Computed values

- Co5Ir (space group Cm, monoclinic), (010) slab, slab thickness = 5.1 Å: HSE06 calculated bandgap energy 0.00 eV
- V3C (space group Pmmn), (100) surface, 10.4 Å film: HSE06 calculated bandgap energy 0.00 eV
- Cu3Rh (space group I4/mmm, tetragonal), (100) slab, slab thickness = 3.7 Å: HSE06 calculated bandgap energy 0.00 eV
- Mg2MnNi3 (space group P6_3/mmc, hexagonal): HISS calculated bandgap energy 0.00 eV
- cubic zirconium trialuminide, (111) slab, slab thickness = 11.8 Å: HSE06 calculated bandgap energy 0.00 eV; vs observed: bulk ZrAl3 (tetragonal, I4/mmm): band gap 0 eV (a metal, no gap)
- AgLa2NiZn (space group P2_1/m, monoclinic), (001) slab, slab thickness = 13.8 Å: r2SCAN calculated bandgap energy 0.00 eV
- Ni5Ru3 (space group Amm2, orthorhombic): WC calculated bandgap energy 0.00 eV
- CaPt3Si (space group I4mm, tetragonal), (100) slab, slab thickness = 4.0 Å: PBEsol calculated bandgap energy 0.00 eV
- AlAsGaN (space group P222_1, orthorhombic), (110) slab, slab thickness = 3.6 Å: r2SCAN calculated bandgap energy 2.61 eV
- CN2Nb6, (10-10)-oriented film, ~9 Å thick, indexed on the ordered crystal's axes: r2SCAN calculated bandgap energy 0.00 eV
- Ag3Cl4Li (space group I-42m, tetragonal): WC calculated bandgap energy 2.04 eV
- Co5Ge4HfPd (space group Amm2, orthorhombic): HISS calculated bandgap energy 0.00 eV
- Cd4S5SeZn2 (space group P1, triclinic): HISS calculated bandgap energy 2.74 eV
- Ge2HfNi2 (space group P4/nmm, tetragonal), (100) slab, slab thickness = 7.5 Å: HSE06 calculated bandgap energy 0.00 eV
- Sr2Pd2Ga (space group C2/c), (100) surface, 9.8 Å film: PBEsol calculated bandgap energy 0.00 eV
- CoPTe (space group Pca2_1, orthorhombic), (010) slab, slab thickness = 17.4 Å: HSE06 calculated bandgap energy 1.10 eV
- Ag2Cu7 (space group P-31m, trigonal), (11-20) slab, slab thickness = 9.1 Å: PBEsol calculated bandgap energy 0.00 eV
- Mo7W2Ir3Pt3Al9 (space group P1): HSE06 calculated bandgap energy 0.00 eV
- GePd5PtSi2 (space group Amm2, orthorhombic), (010) slab, slab thickness = 22.3 Å: LDA calculated bandgap energy 0.00 eV
- Au5Co2Ni6Pd (space group C2, monoclinic): HSE06 calculated bandgap energy 0.00 eV
- GeMg2O6Si (space group P2_1/c, monoclinic): HISS calculated bandgap energy 7.46 eV
- AgAuInY (space group F-43m, cubic): LDA calculated bandgap energy 0.00 eV
- AuSnTa6 (space group Pm-3, cubic): HSE06 calculated bandgap energy 0.00 eV
- Cl4FIn2V (space group P4/mmm, tetragonal): HSE06 (remark: doubtful: the run may have ended in a false, metastable or unconverged electronic or spin state) calculated bandgap energy 0.00 eV
- HgSnTe4Tl2 (space group I-42m, tetragonal): HSE06 calculated bandgap energy 0.79 eV
- AsSb2Sn3 (space group I4/mmm, tetragonal): PBEsol calculated bandgap energy 0.00 eV
- Ti5PdSb2 (space group I4/mcm), (100) surface, 10.4 Å film: HSE06 calculated bandgap energy 0.00 eV
- Mn4CuS8 (space group F-43m): PBEsol (remark: not the ground state) calculated bandgap energy 0.00 eV
- ordered Mo0.75W0.25Pt (space group Fmm2, orthorhombic): vdW-DF2 calculated bandgap energy 0.00 eV
- Pb4SnTe5 (space group I4/mmm): HSEsol calculated bandgap energy 0.83 eV; vs observed: Pb0.8Sn0.2Te (alloy, Fm-3m): band gap 0.21 eV (300 K, p-type, electrolyte contact, near-surface region, capacitance-voltage extrapolation)
- F6Mn2Sn (space group P-31m, trigonal), (11-20) slab, slab thickness = 11.1 Å: HSE03 calculated bandgap energy 4.24 eV
- ordered Cs0.5K0.5C (space group Pnma, orthorhombic): HISS calculated bandgap energy 5.35 eV